DFT results

ordered LaHf0.5Zr0.5Ge [Immm] was studied in r2SCAN+D3(BJ)-ATM+SOC, where its formation energy equals -0.70 eV/atom.

GaAlAsSb [P3m1] was studied in DFT-PBEsol, where its formation energy equals -0.22 eV/atom.

Within PET-OMat-S (machine-learned potential), CaCuBiTe3 [P2_1/m] is found to have a formation energy of -0.60 eV/atom.

Ta2NiIrPt2Zn2 [C222] was studied in DFT-PBEsol, where its formation energy equals -0.49 eV/atom.

Within DFT (LDA), Li2CdPbBr6 [R3] (remark: doubtful: it includes the strain energy of another functional's geometry) is found to have a formation energy of -1.37 eV/atom.

YPdSn [P-62m] was studied in DFT (r2SCAN), where its formation energy equals -1.00 eV/atom.

Within DFT-PBEsol, Pb2GeSe2Te [P3m1] is found to have a formation energy of -0.37 eV/atom.

ScSnO2 [R-3m] was studied in SevenNet-0 (machine-learned potential), where its formation energy equals -2.44 eV/atom.

Within DFT-PBEsol, Ti4Ru3In [P4/mmm] is found to have a formation energy of -0.49 eV/atom.

Within MACE-MPA-0 (machine-learned potential), copper scandium oxide (CuScO2) [Pna2_1] is found to have a formation energy of -2.27 eV/atom.

HfLu2Au [P4/mmm] was studied in DFT (r2SCAN), where its formation energy equals -0.39 eV/atom.

Within hybrid DFT (HSE06), Sc3NiGa3Ge2 [P-62m] is found to have a formation energy of -0.75 eV/atom.

B3AlP3Sb [Cm] was studied in hybrid DFT (HSE06), where its formation energy equals -0.19 eV/atom.

Mo3Ru2Cu [P4/mmm] was studied in OFR2 (remark: doubtful: it includes the strain energy of another functional's geometry), where its formation energy equals 0.15 eV/atom.

Sc2Ag2C [R-3m] was studied in DFT-PBEsol, where its formation energy equals -0.32 eV/atom.

HfTiMoPt [I4/mmm] was studied in rev-vdW-DF2, where its formation energy equals -0.64 eV/atom.

Within DFT-PBEsol, Au6Ag [P4/mmm] is found to have a formation energy of 0.06 eV/atom.

Within PET-OMat-S (machine-learned potential), Li4CuNBrCl [Imm2] is found to have a formation energy of -1.06 eV/atom.

Sc2MnFeAu8 [I4/mmm] was studied in DFT (LDA) (remark: doubtful: it includes the strain energy of another functional's geometry), where its formation energy equals -0.31 eV/atom.

Within DFT-PBEsol, ordered Ta0.5Nb0.5W2 [Cmm2] is found to have a formation energy of -0.04 eV/atom.

Within DFT (LDA), LaRhNiZn [R3m] is found to have a formation energy of -0.44 eV/atom.

TaRu3Si2 [P4/mmm] was studied in hybrid DFT (HSE06) (remark: doubtful: it includes the strain energy of another functional's geometry), where its formation energy equals -0.74 eV/atom.

In experiments on TiTe2 (P-3m1), the formation enthalpy is -50.9 kcal/mol. Within rVV10, titanium ditelluride (TiTe2) [P6_3mc] is found to have a formation energy of -0.64 eV/atom.

When CuGaTe2 (I-42d) is measured, the formation enthalpy is -168.2 kJ/mol. Within hybrid DFT (HSE06), CuAu-ordered copper gallium telluride is found to have a formation energy of -0.42 eV/atom.

Within hybrid DFT (HSE06), MoPt5 [P-62m] is found to have a formation energy of -0.20 eV/atom.

Within rSCAN, Pb2CdSnTe4 [R-3m] (remark: doubtful: it includes the strain energy of another functional's geometry) is found to have a formation energy of -0.41 eV/atom.

ScPtAs [F-43m] was studied in DFT-PBEsol, where its formation energy equals -1.13 eV/atom.

GaAl2B2N5 [Imm2] was studied in revTPSS (remark: doubtful: it includes the strain energy of another functional's geometry), where its formation energy equals -0.91 eV/atom.

Within PET-OMAD-S (machine-learned potential), BaCaAgAu2 [I-4m2] is found to have a formation energy of -0.54 eV/atom.

Within SevenNet-l3i5 (machine-learned potential), BaPbC4N4S4 [C2] is found to have a formation energy of -0.25 eV/atom.

Within PET-OMat-S (machine-learned potential), Ba2CaPbSe4 [P2/m] is found to have a formation energy of -1.64 eV/atom.

Ti3SnC [Pm-3m] was studied in DFT (r2SCAN), where its formation energy equals -0.68 eV/atom.